{"compound": "orthorhombic Ba3SSe2", "space_group": "Immm, #71", "method": "r2SCAN", "remark": "doubtful", "electron effective mass [m0]": 0.43}
{"compound": "tetragonal Sc2RuCd2", "space_group": "I4/mmm, #139", "method": "PBEsol", "frequency of the lowest Γ-point optical mode (negative values denote imaginary frequencies) [1/cm]": 83.30}
{"compound": "GaPSSe3", "space_group": "P1", "system": "+1% biaxial strain in the (001) plane", "method": "PBEsol", "computed band gap E_g [eV]": 1.36}
{"compound": "trigonal TaMoSe2Te2", "space_group": "P3m1, #156", "system": "-1.6% (0001) biaxial strain", "method": "r2SCAN+rVV10", "density of states within about 0.2 eV of the Fermi energy [states/eV per atom]": 0.477, "E(ε) − E(0) [meV per atom]": 7.400, "mean in-plane stress σ_∥ (positive = tensile) [GPa]": -3.092}
{"compound": "Sr2CdSn3", "space_group": "Cm", "method": "r2SCAN", "EPC constant λ": 0.437, "electronic MFP λ_e (T = 300 K) [nm]": 5.157}
{"compound": "YZr2N3", "space_group": "I4/mmm", "system": "-1% biaxial strain in the (001) plane", "method": "WC", "computed band gap E_g [eV]": 0.00}
{"compound": "hexagonal Mg2CdBN3", "space_group": "P6_3/mmc, #194", "method": "r2SCAN", "formation energy from the elements [eV per atom]": -0.66}
{"compound": "trigonal CaAl2SiSn", "space_group": "P3m1, #156", "method": "HSE06", "formation energy from the elements [eV per atom]": -0.26}
{"compound": "triclinic BaAl2SiSe6", "space_group": "P1, #1", "system": "-1.2% (010) biaxial strain", "method": "r2SCANh", "computed E_g (direct) [eV]": 3.479}
{"compound": "orthorhombic WO2Cl2", "space_group": "Pmc2_1, #26", "method": "SCAN+rVV10", "formation energy from the elements [eV per atom]": -1.76, "measured": "WO2Cl2 (phase not stated): formation enthalpy -791 kJ/mol (single crystal)"}
{"compound": "InSiCN", "space_group": "P3m1", "method": "SCAN", "harmonic mean of the directional hole effective masses [m0]": 0.533}
{"compound": "hexagonal ZrS2", "space_group": "P6_3mc, #186", "method": "rev-vdW-DF2", "atomic volume [Å³/atom]": 22.8}